{"compound": "Nb3Rh7", "space_group": "C2/m", "system": "(100) surface, 13.7 Å film", "method": "r2SCAN", "DOS within ~0.2 eV of EF [states/eV per atom]": 0.686}
{"compound": "Cu2I3", "space_group": "Cc", "system": "(010) surface, 6.1 Å film", "method": "HSE06", "vacuum work function [eV]": 6.50}
{"compound": "tetragonal RhCs2F4Cl2(100) surface", "space_group": "I4/mmm", "system": "film thickness 6.9 Å", "method": "PBEsol", "EA [eV]": 6.15}
{"compound": "tetragonal TiZr2GeO8", "space_group": "I-4", "system": "antimony substitutional on germanium, substitution level 1/4", "method": "r2SCAN+rVV10", "substitutional energy [eV]": 3.23}
{"compound": "Cu3Ni3Sb2", "space_group": "Fmmm", "method": "PBEsol", "DOS within ~0.4 eV of EF [states/eV per atom]": 0.606}
{"compound": "rhombohedral Au3Sr(11-20) surface", "space_group": "R-3m", "system": "film thickness 9.3 Å", "method": "PBEsol", "surface energy γ [J m-2]": 0.86}
{"compound": "Hf3Pd2In3", "space_group": "P-62m", "system": "(10-10) surface, 19.3 Å film", "method": "AM05", "remark": "doubtful: it includes the strain energy of another functional's geometry", "surface energy γ [J m-2]": 1.90}
{"compound": "orthorhombic PtMo2Nb(110) surface", "space_group": "Ama2", "system": "film thickness 8.2 Å", "method": "HSE06", "remark": "doubtful: it includes the strain energy of another functional's geometry", "surface energy γ [J m-2]": 2.70}
{"compound": "monoclinic La6NSe3S2", "space_group": "C2/m", "system": "neutral interstitial sulfur, 36-atom supercell", "method": "r2SCAN", "largest displacement of a host atom [Å]": 2.499}
{"compound": "TaW4N5", "space_group": "Cm", "system": "neutral Ta-on-W antisite (site 1 of 2), 30-atom cell, from the pure elements", "method": "HSE06", "remark": "doubtful: it includes the strain energy of another functional's geometry", "defect formation energy [eV]": -2.62}
{"compound": "CaY3Si8", "space_group": "P-4m2", "system": "neutral Si vacancy (site 1 of 4), 24-atom cell", "method": "r2SCAN", "DOS within ~0.4 eV of EF [states/eV per atom]": 0.302}
{"compound": "monoclinic Al2Sr3Si2", "space_group": "C2/m", "method": "r2SCAN+SOC", "DOS within ~0.4 eV of EF [states/eV per atom]": 0.288}
{"compound": "orthorhombic ZnBeS2", "space_group": "Pmn2_1", "method": "r2SCAN", "ΔEf [eV/atom]": -1.08}
{"compound": "Ti2Sn3Se10", "space_group": "P-1", "system": "I substituting for Se (site 2 of 5), 1 in 20", "method": "rVV10", "DOS within ~0.4 eV of EF [states/eV per atom]": 0.357}
{"compound": "Y2CuGa", "space_group": "Fm-3m", "method": "LDA", "calculated electronic band gap [eV]": 0.00}
{"compound": "trigonal HgCd2SSe2", "space_group": "P3m1", "system": "arsenic substitutional on selenium (next to 1 Cd and 3 Hg), substitution level 1/8", "method": "r2SCAN", "remark": "doubtful: the moment doesn't fit the electron count, so bands are partly filled on this k-mesh", "total spin moment ms of the cell [Bohr magnetons]": 0.556, "maximum site-projected spin moment [Bohr magnetons]": 0.137}
{"compound": "Al3Zr2", "system": "(110) surface slab, ~9 Å thick ({210} of the parent cubic lattice), outermost Al replaced by Ga", "method": "r2SCAN", "vacuum work function [eV]": 3.66}
{"compound": "orthorhombic ordered Ge0.1875Si0.8125", "space_group": "Pmm2", "system": "neutral silicon monovacancy (site 9 of 9), Ge-rich environment, 32 atoms per supercell", "method": "HSE06", "remark": "doubtful: it includes the strain energy of another functional's geometry", "defect formation energy [eV]": 3.69}
{"compound": "hexagonal ZnPtSr", "space_group": "P6_3/mmc", "system": "magnesium substitutional on zinc, substitution level 1/8", "method": "PBEsol", "substitutional energy [eV]": 0.19}
{"compound": "tetragonal Bi2O2ClBr", "space_group": "P4mm", "method": "PET-MAD-S 1.6+D3(BJ) (machine-learned potential)", "volume per atom [Å³/atom]": 19.7}
{"compound": "orthorhombic NbAgCs2S4(010) surface", "space_group": "Fddd", "system": "film thickness 14.1 Å", "method": "PET-MAD-S 1.6+D3(BJ) (machine-learned potential)", "surface energy γ [J m-2]": 0.33}
{"compound": "Sr3InCrO6", "space_group": "R-3c", "system": "Tl substituting for In, 1 in 4", "method": "PBEsol+DMFT", "remark": "not the ground state", "largest local d moment surviving at long times in the paramagnet [Bohr magnetons]": 2.916, "largest equal-time local magnetic moment of any d shell [Bohr magnetons]": 3.056}
{"compound": "monoclinic Al2Pd8Sb", "space_group": "C2/m", "method": "BEEF-vdW", "remark": "doubtful: it includes the strain energy of another functional's geometry", "ΔEf [eV/atom]": -0.56}
{"compound": "triclinic Al2Ga2N3As", "space_group": "P1", "method": "r2SCAN+D3(BJ)-ATM", "DOS within ~0.4 eV of EF [states/eV per atom]": 0.040}